a collision-limit estimate on ωB97M(2)//PBE0-D3(BJ) gives the gas-phase reaction HfCl3Br → HfCl3 + Br (remark: not checked against measurements) an upper-bound log10 k(p→∞) at 200 °C, with k in s⁻¹ of -31.5, an upper-bound log10 k(p→∞) at 300 °C, with k in s⁻¹ of -23.2 and an upper-bound log10 k(p→∞) at 400 °C, with k in s⁻¹ of -17.3.
a collision-limit estimate on ωB97M(2)//PBE0-D3(BJ) gives the gas-phase reaction [Li(OtBu)]2 → 2 Li(OtBu) (remark: not checked against measurements) an upper-bound log10 k(p→∞) at 200 °C, with k in s⁻¹ of -8.9, an upper-bound log10 k(p→∞) at 300 °C, with k in s⁻¹ of -4.2 and an upper-bound log10 k(p→∞) at 400 °C, with k in s⁻¹ of -1.0.
a collision-limit estimate on CCSD(T)//PBE0-D3(BJ) predicts that the gas-phase reaction InH2Br → InHBr + H (remark: not checked against measurements) has an upper-bound log10 k(p→∞) at 200 °C, with k in s⁻¹ of -15.0, an upper-bound log10 k(p→∞) at 300 °C, with k in s⁻¹ of -9.5 and an upper-bound log10 k(p→∞) at 400 °C, with k in s⁻¹ of -5.6.
a collision-limit estimate on CCSD(T)//PBE0-D3(BJ) gives the gas-phase reaction BCl(OH)2 → B(OH)2 + Cl (remark: not checked against measurements) an upper-bound log10 k(p→∞) at 200 °C, with k in s⁻¹ of -38.5, an upper-bound log10 k(p→∞) at 300 °C, with k in s⁻¹ of -28.8 and an upper-bound log10 k(p→∞) at 400 °C, with k in s⁻¹ of -22.0.
a collision-limit estimate on PBE0-D3(BJ) predicts that the gas-phase reaction AuMe(vtms) → AuMe + SiMe3(vinyl) (vtms: vinyltrimethylsilane) (remark: not checked against measurements) has an upper-bound log10 k(p→∞) at 200 °C, with k in s⁻¹ of 3.4, an upper-bound log10 k(p→∞) at 300 °C, with k in s⁻¹ of 6.0 and an upper-bound log10 k(p→∞) at 400 °C, with k in s⁻¹ of 7.7.
a collision-limit estimate on ωB97M-V//PBE0-D3(BJ) predicts that the gas-phase reaction MnEt(CO)5 → MnEt(CO)4 + CO (remark: not checked against measurements) has an upper-bound log10 k(p→∞) at 200 °C, with k in s⁻¹ of 8.2, an upper-bound log10 k(p→∞) at 300 °C, with k in s⁻¹ of 9.8 and an upper-bound log10 k(p→∞) at 400 °C, with k in s⁻¹ of 10.9.
a collision-limit estimate on r2SCAN-D4//PBE0-D3(BJ) predicts that the gas-phase reaction HfF4(NCMe) → HfF4 + MeCN (NCMe: acetonitrile) (remark: not checked against measurements) has an upper-bound log10 k(p→∞) at 200 °C, with k in s⁻¹ of 8.5, an upper-bound log10 k(p→∞) at 300 °C, with k in s⁻¹ of 10.0 and an upper-bound log10 k(p→∞) at 400 °C, with k in s⁻¹ of 11.0.
a collision-limit estimate on ωB97M-V//PBE0-D3(BJ) predicts that the gas-phase reaction TaF4(NCO) → TaF4 + NCO (remark: not checked against measurements) has an upper-bound log10 k(p→∞) at 200 °C, with k in s⁻¹ of -29.0, an upper-bound log10 k(p→∞) at 300 °C, with k in s⁻¹ of -20.6 and an upper-bound log10 k(p→∞) at 400 °C, with k in s⁻¹ of -14.7.
a collision-limit estimate on CCSD(T)//PBE0-D3(BJ) gives the gas-phase reaction GeFCl3 → GeCl3 + F (remark: not checked against measurements) an upper-bound log10 k(p→∞) at 200 °C, with k in s⁻¹ of -38.0, an upper-bound log10 k(p→∞) at 300 °C, with k in s⁻¹ of -28.3 and an upper-bound log10 k(p→∞) at 400 °C, with k in s⁻¹ of -21.5.
a collision-limit estimate on CCSD(T)//PBE0-D3(BJ) predicts that the gas-phase reaction [Ga(SMe)3]2 → 2 Ga(SMe)3 (remark: not checked against measurements) has an upper-bound log10 k(p→∞) at 200 °C, with k in s⁻¹ of 6.6, an upper-bound log10 k(p→∞) at 300 °C, with k in s⁻¹ of 8.8 and an upper-bound log10 k(p→∞) at 400 °C, with k in s⁻¹ of 10.3.
a collision-limit estimate on r2SCAN-D4//PBE0-D3(BJ) predicts that the gas-phase reaction Hf(NEt2)(OMe)3 → Hf(NEt2)(OMe)2 + OMe (remark: not checked against measurements) has an upper-bound log10 k(p→∞) at 200 °C, with k in s⁻¹ of -31.8, an upper-bound log10 k(p→∞) at 300 °C, with k in s⁻¹ of -22.9 and an upper-bound log10 k(p→∞) at 400 °C, with k in s⁻¹ of -16.6.
a collision-limit estimate on r2SCAN-D4//PBE0-D3(BJ) gives the gas-phase reaction MnI(CO)5 → MnI(CO)4 + CO (remark: not checked against measurements) an upper-bound log10 k(p→∞) at 200 °C, with k in s⁻¹ of 3.4, an upper-bound log10 k(p→∞) at 300 °C, with k in s⁻¹ of 6.0 and an upper-bound log10 k(p→∞) at 400 °C, with k in s⁻¹ of 7.9.